trigonal HfZr₂C₃ [P3̄m1], (101̄0) surface, 11.4 Å thick film; WC (remark: doubtful: it includes the strain energy of another functional's geometry); surface energy: 4.0 J m-2
orthorhombic ScPdP [Pnma], (001) surface, 14.9 Å thick film; LDA (remark: doubtful: it includes the strain energy of another functional's geometry); surface energy: 2.2 J m-2
rhombohedral Cs₅CuSb₂ [R3̄m], (101̄0) surface, 9.2 Å thick film; PBEsol; surface energy: 0.3 J m-2
orthorhombic gersdorffite (nickel arsenic sulfide), (010) surface, 5.6 Å thick film; LDA (remark: doubtful: it includes the strain energy of another functional's geometry); surface energy: 1.0 J m-2
trigonal BaTiSe₃ (barium titanium selenide) [P3m1], (112̄0) surface, 4.5 Å thick film; PET-OMat-S (machine-learned potential); surface energy: -0.1 J m-2
tetragonal Ti₅AlPb₂ [I4/mcm], (100) surface, 10.6 Å thick film; HSE06 (remark: doubtful: it includes the strain energy of another functional's geometry); surface energy: 1.6 J m-2
SrCu4Sn2 [I4/mcm], (101) surface, 8.4 Å film; PET-OMAD-S (machine-learned potential); surface energy: 1.0 J m-2
cubic PdCuZnAl [F4̄3m], (110) surface, 6.3 Å thick film; r2SCAN+SOC; surface energy: 1.4 J m-2